Calculated properties

a learned potential, on a structure that the potential relaxed and DFT didn't predicts that CoMnB$_8$ (P2$_1$2$_1$2, No. 18) has a mean atomic volume of the structure optimised with a machine-learned potential and not with DFT of 7.18 Å³/atom, a MLFF formation energy E$_{form}$ of the MLFF-optimised structure without DFT re-optimisation of -0.110 eV/atom and a ML-potential decomposition energy (negative if stable, structure relaxed by the potential and not by DFT) of 74 meV per atom.